Calculated properties

formula, symmetry, system, functional, result
ordered Al₂Se₁.₅S₁.₅, "Cm, no. 8", +1% strain applied along the [001] axis, r²SCAN+D3(BJ), calculated energy band gap 1.90 eV
ZnThN2, Pmmn, -, TASK, calculated energy band gap 1.33 eV
ordered Mg₀.₅Cd₀.₅O, "R3m, no. 160", -, LAK, structural energy difference relative to the R-3m form 52.74 meV per atom
chalcopyrite AuInTe₂, -, -, PBEsol+SOC, lowest optical-branch frequency at the BZ center (negative for an imaginary mode) 24.71 cm-1
Si₃Ge₂Sn, "P3m1, no. 156", -2.4% strain applied along the [0001] axis, LDA, average DOS within approximately ±0.2 eV of the Fermi level 0.052 states/eV per atom
CaCo₂Si₂, "I4/mmm, no. 139", with the lattice vectors of CaAg₂Si₂, PBEsol, "average DOS within approximately ±0.2 eV of the Fermi level 0.623 states/eV per atom; electron spin polarization in an energy window around EF 8.86 %; maximum site-projected spin moment 0.514 μ_B; polarization-averaged intraband plasma energy 4.182 eV; free-carrier plasma energy in the ab plane 4.375 eV; bare c-axis plasma frequency ωp,c 3.768 eV"
V₃Mo₂, "R-3m, no. 166", -2.25% strain applied along the [0001] axis, AM05, cell volume per atom 13.7 Å³/atom
CuAg₈, "I4/mmm, no. 139", -, HSE06, cell volume per atom 17.1 Å³/atom